Calculated properties

With r²SCAN with HSE06 band edges, we obtain for interstitial beryllium in orthorhombic Be2CdSe3 (Fdd2) (growth conditions giving the lowest defect formation energy) a formation energy (charge -4, Fermi level at VBM) of 17.11 eV.
Calculations on an aluminum-site vacancy in zinc-blende aluminum phosphide (growth conditions giving the lowest defect formation energy) with r²SCAN with HSE06 band edges (remark: further charges may be stable) yield a formation energy (charge +3, Fermi level at VBM) of 1.13 eV, a formation energy (charge +2, Fermi level at VBM) of 1.94 eV, a formation energy (charge +1, Fermi level at VBM) of 2.63 eV, a formation energy (charge 0, Fermi level at VBM) of 3.92 eV, a formation energy (charge -1, Fermi level at VBM) of 4.97 eV and a formation energy (charge -2, Fermi level at VBM) of 6.45 eV.